Calculated properties

We ran r2SCAN+U+rVV10 on WCl$_{3}$ (C2/m) and found that its mean atomic volume is 24.1 Å3/atom.
When Sr$_{2}$H$_{2}$S$_{3}$O$_{12}$ (C2/c) is calculated with the Bethe-Salpeter equation (on r2SCAN's bands), the BSE-calculated electron–hole binding energy of the lowest-lying spin-singlet exciton is 1.250 eV, the energy offset ΔE of the lowest optically bright exciton from the lowest singlet state is 605 meV, the offset above S$_{1}$ of the lowest singlet exciton that is not optically dark is 227 meV, the total oscillator strength of the lowest bright exciton is 0.34 per nm³, the polarization-maximized oscillator strength of the lowest bright excitonic transition is 1.0 per nm³ and the exciton singlet–triplet splitting is 299.8 meV.